r2SCAN predicts that calcium iridium silicide (CaIrSi) [Pnma, #62] has a net spin moment of 0.00 Bohr magnetons per atom. r2SCAN predicts that sodium yttrium selenide (NaY<sub>3</sub>Se<sub>4</sub>) [Pm-3m, #221] has a net spin moment of 0.00 Bohr magnetons per atom.